Calculated properties

At the HSE06 level, Ba3SrTaNbO9 (P3m1, no. 156) (remark: doubtful: it includes the strain energy of another functional's geometry) shows a ΔH_mix relative to Ba3SrTa2O9 (P-3m1) and Ba3SrNb2O9 (P-3m1) of -0.199 meV atom⁻¹.